DFT results

Calculations on LuTiGe4 (space group Amm2) with GGA-PBEsol (remark: doubtful: it relaxed to a cell whose proportions differ from the given one's by over 8%) yield a bulk modulus of 99 GPa.
With MACE-MPA-0 (machine-learned potential), we obtain for TaRuFe4 (space group F-43m, no. 216) a shear modulus (Hill average) of 78.87 GPa, a Young's modulus (Hill average) of 203.5 GPa, an elastic constant C11 of 257.1 GPa, an elastic constant C12 of 113.7 GPa, an elastic constant C44 of 84.01 GPa and a Poisson's ratio (Hill average) of 0.290.
Calculations on Pt3Se4TeS (space group Cm) with r2SCAN+rVV10 yield a lattice constant a of 6.507 Å, a lattice constant b of 11.28 Å, a lattice constant c of 5.229 Å, a density of 9.183 g/cm³, a mean distance to the nearest neighbour of 2.495 Å and a β of the conventional cell of 90.60 °.
Calculations on LiCoBr4 (space group I-4, no. 82) with HSE06 yield a volume of 34.3 Å³ per atom.